{"formula": "La2MgPd4P3", "sg": "P-4m2", "xc": "r2SCAN", "g(EF) [per eV per atom]": 0.46}
{"formula": "La3Ga8Al3", "sg": "Immm", "xc": "r2SCAN", "g(EF) [per eV per atom]": 0.27}
{"formula": "Tl5I6", "sg": "C2/m", "xc": "r2SCAN+rVV10", "g(EF) [per eV per atom]": 0.51}
{"formula": "V4GaSnN2", "sg": "P-6m2", "xc": "r2SCAN", "g(EF) [per eV per atom]": 0.51}